With DFT (r2SCAN), we obtain for the Sr-Pt-Au-Ga compound SrPtAuGa2 in P4/nmm a Sr 4d projected DOS at the Fermi level (states/eV per Sr atom) of 0.50, a Pt 5d projected DOS at the Fermi level (states/eV per Pt atom) of 0.23, an Au 5d projected DOS at the Fermi level (states/eV per Au atom) of 0.10, a Ga 4s projected DOS at the Fermi level (states/eV per Ga atom) of 0.057 and a Ga 4p projected DOS at the Fermi level (states/eV per Ga atom) of 0.54.

Calculations on Mo4InGaC2 in P-6m2 with DFT (r2SCAN) yield a Mo 4d projected DOS at the Fermi level (states/eV per Mo atom) of 0.92, an In 5s projected DOS at the Fermi level (states/eV per In atom) of 0.094, an In 5p projected DOS at the Fermi level (states/eV per In atom) of 0.17, a Ga 4s projected DOS at the Fermi level (states/eV per Ga atom) of 0.082, a Ga 4p projected DOS at the Fermi level (states/eV per Ga atom) of 0.20 and a C 2p projected DOS at the Fermi level (states/eV per C atom) of 0.12.

Calculations on LaRu2PdGa4 in R-3m with DFT (r2SCAN) yield a La 5d projected DOS at the Fermi level (states/eV per La atom) of 0.75, a La 4f projected DOS at the Fermi level (states/eV per La atom) of 0.11, a Ru 4d projected DOS at the Fermi level (states/eV per Ru atom) of 0.92, a Pd 4d projected DOS at the Fermi level (states/eV per Pd atom) of 0.20, a Ga 4s projected DOS at the Fermi level (states/eV per Ga atom) of 0.027 and a Ga 4p projected DOS at the Fermi level (states/eV per Ga atom) of 0.27.

Calculations on the Hf-Ni compound Hf3Ni7 in P-1 with DFT (r2SCAN) yield a Hf 5d projected DOS at the Fermi level (states/eV per Hf atom) of 0.60 and a Ni 3d projected DOS at the Fermi level (states/eV per Ni atom) of 0.44.